## ordered Ca3As1.5P0.5 (#14)
r²SCAN+rVV10 results
mean electron mass: 0.51 m_e

## BaCu(CO3)2 (#2)
DFT-r2SCAN results
mean electron mass: 14.00 m_e

## NaLi2Nb3N6 (#12)
DFT-r2SCAN results
mean electron mass: 0.65 m_e

## Cd3PI2Cl (#6)
r²SCAN+rVV10 results
mean electron mass: 0.25 m_e

## Sr4PbTe5 (I4/mmm)
r²SCAN+rVV10 results
mean electron mass: 0.22 m_e

## ordered Hg0.5Zn0.5Se (#33)
r²SCAN+rVV10 results
mean electron mass: 0.06 m_e

## CdIn2SnBr6 (#99)
r²SCAN+rVV10 results
mean electron mass: 0.32 m_e

## Sr6BiSb2P (#14)
r²SCAN+rVV10 results
mean electron mass: 0.21 m_e

## Rb2Eu2BiSb (#99)
r²SCAN+rVV10 results
mean electron mass: 0.87 m_e

## KLaTeSe (R3m)
r²SCAN+rVV10 results
mean electron mass: 0.63 m_e

## SrZn(AsO4)(OH) (#19)
DFT-r2SCAN results
mean electron mass: 0.41 m_e

## Gd2OS2 (#14)
DFT-r2SCAN results
mean electron mass: 4.00 m_e

## PdS2O7 (palladium(II) disulfate) (#14)
DFT-r2SCAN results
mean electron mass: 29.00 m_e

## NaBiMgBr6 (P-31c)
r²SCAN+rVV10 results
mean electron mass: 1.10 m_e

## Ca8AuBi5 (#82)
r²SCAN+rVV10 results
mean electron mass: 1.30 m_e

## Sr2YAsO6 (R-3)
DFT-r2SCAN results
mean electron mass: 0.57 m_e